According to r²SCAN, orthorhombic Co3 Fe2 Ni3 (Pmmm) ((001) in-plane biaxial strain of +4.5%) has a net spin moment of 1.7 μB/atom.
According to PBE, tetragonal Cu1 Fe2 S4 Sc1 (P4/mmm) (keeping the ScCuMn₂S₄ lattice) has a net spin moment of 0.5 μB/atom.
At the PBEsol level, PrNi2Sb2 (I4/mmm) (remark: not the ground state) shows a net spin moment of 0.4 μB/atom.
At the LDA level, hexagonal Co3 Ge2 Nb3 Si1 (P6̄2m) (remark: doubtful) shows a net spin moment of 0.0 μB/atom.
At the PBE level, monoclinic Cr1 Hf2 N4 Ti1 (P2/m) ((100) in-plane biaxial strain of +1.5%) shows a net spin moment of 0.0 μB/atom.
According to rVV10, A15 V₃Ge (keeping the V₃Si lattice) has a net spin moment of 0.0 μB/atom.
According to AM05, trigonal Cu2 O4 Sn1 Zn1 (P3̄m1) ((0001) in-plane biaxial strain of +0.75%) has a net spin moment of 0.0 μB/atom.
At the PBE level, TcMn2Ga2Al10 (Cm) shows a net spin moment of 0.1 μB/atom.